DFT results

r²SCAN gives Sc10Ga3As3 [P-62m] a net spin moment of 0.1 Bohr magnetons per atom.

r2SCAN+rVV10 predicts that trigonal Rb₂ZrAs₂S₆ [#147] has an EFG tensor eigenvalue Vzz for S of 15.1 ×10²¹ V/m², a η of the EFG at S of 0.08, a S NQCC (absolute value) of 25.3 MHz and a position of the highest-frequency peak in the sulfur NQR spectrum of 12.7 MHz.